Simulation summary

Within HSE06, C2H12N2O16S3U2 (P1) is found to have a computed least direct gap of 4.27 eV, a computed band gap with spin-orbit coupling of 4.03 eV and a computed least direct gap with spin-orbit coupling of 4.03 eV.
Within HSE06, Zn(IO3)2·2H2O (P-1) is found to have a computed least direct gap of 5.13 eV, a computed band gap with spin-orbit coupling of 4.73 eV and a computed least direct gap with spin-orbit coupling of 5.09 eV.
Within HSE06, C26H18Br2Cl2CuN4O6S2 (P-1) is found to have a computed least direct gap of 2.95 eV.
RbKNbBr6 (P-31c) was studied in HSE06, where its computed least direct gap equals 1.52 eV.